Q: What does r2SCAN+rVV10 give for interstitial magnesium in CdI2-type HfS$_2$?
A: The magnesium Bader net charge at a total defect charge of +2 is 1.71 e.

Task: estimate the r2SCAN ΔSCF result for the metal atom (of those within 4 Å) whose 1s level changes most at an O vacancy (charge +2) in amorphous multicomponent oxide with In, Ga and Zn cations in a mole ratio of 5:1:3 (remark: not checked against measurements; a learned potential made the glass; most sites include a lasting rearrangement of the glass).
Answer: 1σ of the Zn 2p CLS (N = 6 sites with Zn as that atom) 0.46 eV

Q: What does transition-state theory on optB88-vdW//r2SCAN+rVV10 give for the reaction [C2H3O2]* + Hf(NMe2)4 → NMe2* + [C2H3O2]Hf(NMe2)3* (Hf(NMe2)4 = tetrakis(dimethylamido)hafnium) at a full inhibitor layer of acetic acid (bound by AcOH → C2H3O2* + ½ H2; 6.7 per nm²) on clean (111) facet of Cu (1.48 nm² supercell, gas pressure 10 Pa) (remark: not checked against measurements; a lower path may exist; from a constrained structure, not a true saddle; with estimated vibrations)?
A: The log10 of the first-order rate constant for reaction of the adsorbed species, in s⁻¹, at 250 °C is -16.4.

Task: estimate the RPBE result for the Σ43 (335)[1-10] symmetric tilt grain boundary in fcc Ag (remark: the same calculation in r2SCAN missed its lab check; a lower structure may exist; may depend on the cell's size).
Answer: GB energy 0.307 J/m^2

Task: estimate the r2SCAN result for vacancy-assisted cobalt migration in tetragonal Mo$_2$N (space group I4$_1$/amd) (Mo-substitutional, in a pair with V_Mo, rich limits at Δμ$_i$ = 0 or zero vacancy formation energy, whichever is reached first, without other compounds) (remark: this method missed its lab check; the host's order may not be its lowest; the perfect host can distort, which makes this less sure; may not be converged with the cell's size; a lower path may be missing; diffusion in real samples may be far faster).
Answer: E$_a$ for diffusion, equilibrium c$_v$, Mo-rich 2.81 eV and E$_a$ for diffusion, equilibrium c$_v$, N-rich 2.79 eV

Task: estimate the optB88-vdW//rev-vdW-DF2 result for CN adsorbed on Pt(111) (simulation cell of 1.29 nm² in the surface plane).
Answer: integral formation energy per adsorbate at 10.9 nm⁻² coverage, vs. CH$_4$(g), NH$_3$(g) and H$_2$(g) 3.18 eV and integral formation energy per adsorbate at 14.8 nm⁻² coverage, vs. CH$_4$(g), NH$_3$(g) and H$_2$(g) 3.59 eV

Task: estimate the HSE06 ΔSCF on r2SCAN+rVV10 geometries result for a surface Al atom (bonded to 6 O; 0.7 Å below the adsorbate-free surface's top heavy atom) beside reacted Cl2 (split into Cl (on O) and Cl (on Al)) on bare α-Al2O3(0001) (coverage 0.73 per nm²) (remark: its lab check passed, but had no case like this; other products may be lower).
Answer: Al 2p3/2 relative binding energy (substrate line set to zero) 0.08 eV

Task: estimate the ωB97M-V//r2SCAN+rVV10 result for the reaction [C5H9O2]* + MoO2Cl2 → Cl* + [C5H9O2]MoO2Cl at a full inhibitor layer of pivalic acid (bound by tBuCOOH + OH* → C5H9O2* + H2O; 2.8 per nm²), less one molecule per cell, on amorphous SiO$_2$ with 4.1 OH/nm² (lateral cell area: 1.45 nm²) (remark: not checked against measurements; one patch of a glass that a learned potential made; the slab has a lower form).
Answer: E$_{TS}$ relative to the separated reactants 0.98 eV, activation barrier from the adsorbed state 1.69 eV, energy of the adsorbed products relative to the separated reactants 0.47 eV and reaction energy from the separated reactants to the separated products 0.45 eV

Q: What does r2SCAN give for an iridium vacancy defect in orthorhombic IrSi (space group Pnma) (remark: this method missed its lab check on diffusion in compounds; the perfect crystal would probably distort at 0 K; the crystal distorts easily, so it may depend on the cell; may not be converged with the cell's size)?
A: The E$_f$,eff (300 °C, stoichiometric composition) is 1.90 eV.

Q: What does B2GP-PLYP-D3(BJ)//ωB97X-D3(BJ) give for the gas-phase dissociative ionization e⁻ + SbCl2(NHMe) → SbCl2⁺ + NHMe + 2 e⁻ (remark: not checked against measurements)?
A: The minimum energy thermochemically required for the reaction at 0 K is 10.93 eV.

Task: estimate the r2SCAN+rVV10//rev-vdW-DF2 result for the reaction Al(iPr-amd)Cl2* → Al(iPr-amd)Cl* + Cl* on Al/Co-terminated CoAl(110) (iPr-amd: N,N'-diisopropylacetamidinate) (remark: the same calculation in rev-vdW-DF2 missed its lab check; the slab's lower magnetic state isn't used).
Answer: E$_{TS}$ relative to the gas-phase reactant -1.69 eV

Task: estimate the r2SCAN-D4/SMD//B3LYP-D4 result for the aqueous cleavage of the Ge-H bond of Ge(SiH3)F2-H (a cluster model of SiGe) by HF2⁻ (3 further explicit waters, etchant at 1 mol/L, associative path) (remark: this method missed its lab check; no saddle was found, so a constrained structure stands in for it).
Answer: Gibbs free energy of the first transition state (Ge-F bond formation) relative to the separated reactants at 25 °C 12.6 kJ/mol

Task: estimate the r2SCAN+rVV10 result for the reaction Fe* + 2 Cl* + H2(g) → Fe vacancy + FeHCl(g) + HCl(g) at a top Fe atom (originally bonded to 5 Cl) on FeCl$_2$(10$\bar{1}$4) facet (lateral cell area of 1.50 nm²) (remark: this method missed its lab check on which materials etch; includes a rearrangement of the surface; the vacancy's form may be peculiar to r2SCAN+rVV10).
Answer: energy of the overall reaction per atom removed 4.18 eV

Task: estimate the PBEsol on rescaled r2SCAN geometries result for a free-standing 0.18 nm thick (111) film of cubic Mo (space group Im$\bar{3}$m) (2 monolayers).
Answer: broadened density of states at the Fermi level (E$_F$ in the band gap) 0.000 states/(eV atom)

Task: estimate the binary-encounter-Bethe (BEB) theory on Hartree-Fock orbitals with an ωB97M-V threshold result for gaseous AlFBr (name: bromofluoroaluminium) (remark: not checked against measurements).
Answer: total ionisation cross section σ$_{ion}$ for 70 eV electrons 7.52 Å², total ionisation cross section σ$_{ion}$ for 100 eV electrons 7.17 Å², total ionisation cross section σ$_{ion}$ for 200 eV electrons 5.57 Å², total ionisation cross section σ$_{ion}$ for 500 eV electrons 3.25 Å² and total ionisation cross section σ$_{ion}$ for 1000 eV electrons 1.96 Å²

Q: What does r2SCAN give for an O vacancy (charge +1; the missing O was bonded to 2 In and 1 Ga; nearest metals In at 1.9 Å, In at 2.2 Å, Ga at 2.9 Å, Ga at 3.2 Å and Zn at 3.2 Å) in amorphous InGaZnO4 of low density (5.53 g/cm³) (remark: not checked against measurements; a learned potential made the glass; this form is never the stable one in HSE06)?
A: The In, Ga and H hyperfine-induced ESR width (SD of the full spectrum about its centre) is 306.8 mT, the rms width of the whole ESR spectrum from In, Ga and H hyperfine coupling with the dominant nucleus omitted is 164.9 mT and the effective fraction of the ~170-atom cell over which the spin is delocalised (participation ratio) is 0.052.